DFT results

r²SCAN+U gives FeInF6 (R-3) a capacity on filling it with Li of 92 mAh/g and a mean voltage of filling it with Li of 3.25 V.
PBE gives NaBiO2 (C2/c) a density of 6.79 g/cm³, an energy above competing phases of -17 meV/atom and a cohesive energy of 3.82 eV/atom.
r²SCAN gives Cs₉Ni₈O₁₇ (P-1) a computed band gap of 0.69 eV.
PBE predicts that Li₄VO₄F (Cc) has a density of 2.49 g/cm³, an energy above competing phases of 2 meV/atom and a cohesive energy of 5.05 eV/atom.
r²SCAN predicts that TiV2Ni7 (C2/m) has a formation energy of -0.27 eV per atom.
r²SCAN predicts that SrRuSbO₆ (P-31m) has a formation energy of -1.87 eV per atom.
HSE06 gives Li7Sn3Te3I7 (P4/mmm) a computed least direct gap of 0.51 eV.
r²SCAN predicts that TlSr₂RuO₆ (C2/m) has a density of 7.02 g/cm³, an energy above competing phases of 16 meV/atom and a cohesive energy of 4.82 eV/atom.